Calculated properties

Calculations on Mn6GaSn in P-6m2 (spins ferromagnetic) with PBEsol yield a largest spin moment on one atom of 1.453 μB.